- ZnSe, v$_\text{Se}$ defect, charge 0, atom: Zn with 3 Se at 2.38 Å, 3.0 Å from the defect: PBEsol ΔSCF on r2SCAN geometries (remark: such values missed their lab check, which had only other elements) binding-energy shift of the Zn 2p photoemission peak from its position in the defect-free material 0.50 eV
- amorphous indium lanthanum oxide (In:La = 5:1 in atomic ratio) with interstitial hydrogen, site-averaged value: hybrid DFT (HSE06) (remark: a learned potential made the glass; not checked against measurements; the RPA puts such levels lower in energy; some of its traps are shallow in r2SCAN, and may ionise in a larger cell) E$_{c}$ − ε(1+/1−) -0.63 eV, position of the +1/-1 charge-state transition below the conduction band bottom, once each charge state has taken any downhill hop -0.64 eV
- hydroxylated bixbyite Y$_{2}$O$_{3}$(111) surface with 3.1 bridging OH groups per nm², C atom (in C2H3O2; bonded to 2 O and C) of reacted acetic acid (split into C2H3O2 (on Y) and H (on O)), areal coverage of 0.52 per square nanometer: r2SCAN on r2SCAN+rVV10 geometries (remark: other products may be lower; less sure, as electrons probably drifted into a level that the hole pulls down) C Bader charge (core-hole state, incl. hole charge) 0.43 e, increase in the adsorbate's Bader electron population with the core hole (an overestimate of the charge transfer) 0.33
- TiSi (Pnma), Ru migration by the vacancy mechanism, on Ti's site, paired with a vacancy of Ti, axes b < c < a: RPBE on r2SCAN geometries (remark: not checked against measurements; activation energies built on it missed their lab check) energy barrier for migration parallel to [010] 3.06 eV, upper bound on the 3D migration barrier 3.48 eV, maximum saddle-point energy of the dopant-moving jumps, with the lowest dopant–vacancy pair as zero 2.47 eV
- alpha-Al$_{2}$O$_{3}$ (#167), Cu$_\text{i}$ defect, net magnetization 0 μB (q = +1), 1 μB (q = 0): hybrid DFT (HSE06) (remark: one charge is never the lowest (negative U)) ε(1+/0) − E$_{v}$ 7.71 eV, E$_{c}$ − ε(1+/0) 0.40 eV
- AlN, C$_\text{i}$ defect, charge +1, Cs symmetry, local vibrational mode: the only one, mainly a stretch of N-C: DFT (r2SCAN) harmonic vibrational frequency shift on substituting ¹³C for the defect's ¹²C -35.5 cm-1, harmonic ¹⁴N → ¹⁵N isotope shift for an N atom 1.24 Å from the defect C atom -28.1 cm-1
- β-Si$_{3}$N$_{4}$(0001) surface with 6.0 NH$_{2}$ and 6.0 NH groups per nm², etch step (*N)SiF3 + HF(g) + HF(g) → *NH + HF(g) + SiF4(g) (HF breaking the last Si-N back bond, with a second HF as the proton's relay; once the site has reacted with 2 HF; the site also has a dative bond), periodic surface cell, 1.50 nm² in area: r2SCAN+rVV10 (remark: the reference surface relaxed to a lower form; the saddle covers only a later part of the step) difference in zero-point vibrational energy between the transition state and the separated reactants 0.14 eV
- bare a-InGaZnO$_{4}$ surface, Si atom (in a molecule with no bond to the surface; bonded to 4 C) of intact adsorbed SiMe4, areal coverage of 0.86 per square nanometer: r2SCAN ΔSCF on r2SCAN+rVV10 geometries (remark: not checked against measurements; one small patch, and a learned potential made the glass) core-level Si 2p3/2 binding-energy shift (relative to Si bonded to 4 C in gaseous SiMe4) 0.49 eV, initial-state part of the Si 2p3/2 shift (relative to Si bonded to 4 C in gaseous SiMe4) 1.55 eV, final-state (screening) part of the Si 2p3/2 shift (relative to Si bonded to 4 C in gaseous SiMe4) -1.06 eV
- Cl solute at the Σ9 (114)[1$\bar{1}$0] STGB in bcc W, interstitial solute, 4.69×10¹⁴ atoms/cm²: r2SCAN + Landauer transport (remark: this method missed its lab check on pure metals' clean boundaries; the solute changed the boundary's structure; the functionals differ widely on the added resistance; may not be converged) solute-induced increase in specific grain boundary resistance 0.41 fΩ m², areal resistance 1.74 fΩ m², mean electron reflectance 60.2 %, Landauer–Büttiker conductance per unit area 0.3462 ×10¹⁵ S/m²
- GeS$_{2}$ in non-crystalline form, reaction Ge-S + H2S → Ge-SH + H-S of one molecule with one Ge-S bond, representative scissile bond of 2.22 Å, attacked Ge center 4-fold coordinated by S, departing S 2-fold by Ge with a bond angle of 106°: r2SCAN on r2SCAN+rVV10 geometries (remark: not checked against measurements; a learned potential made the glass) reactant complex energy with respect to the isolated molecule and the empty glass -0.10 eV
- ZnO (space group P63mc) doped with 1.2×10²¹ cm⁻³ Bi (2.78% of the Zn sublattice), without spin-orbit coupling, periodic arrangement of neutral dopant atoms, undoped bulk r2SCAN cell dimensions: LAK on r2SCAN geometries (remark: the same calculation in HSE06 missed its lab check) Fermi level relative to the valence band maximum 2.704 eV, blue shift of the absorption edge 1.377 eV, conduction-electron optical mass m$_{opt}$ 0.518 m0, unscreened plasma frequency 1.77 eV
- polar orthorhombic (Pca21) Hf0.5Zr0.5O2, (101) film at -3% biaxial strain, one quasi-random Hf16Zr16O64 cell, lowest unconstrained path found for polarization reversal in 32 formula units: DFT (r2SCAN) (remark: not checked against measurements; the path passes a structure below both polar states; its saddle is one of uniform reversal) switching barrier E$_{b}$ 14.9 meV per formula unit